DFT results

## NdZnIn (P63/mmc)
r2SCAN results
V/N: 24.4 Å³/atom

## tetragonal S$_3$Sc$_4$Si (I4/mmm, #139)
revTPSS results
V/N: 18.2 Å³/atom